First-principles data

We ran AM05 on paraelectric antimony sulfide iodide and found that its elastic constant C33 is 4.8 GPa, its elastic constant C44 is 5.8 GPa and its elastic constant C66 is 2.2 GPa.
We ran revPBE+D3 on NaI in Fm-3m and found that its elastic constant C33 is 45.6 GPa, its elastic constant C44 is 7.5 GPa and its elastic constant C66 is 7.5 GPa. In experiments on NaI (Fm-3m), the C44 is 7.33 GPa (single crystal, 300 K).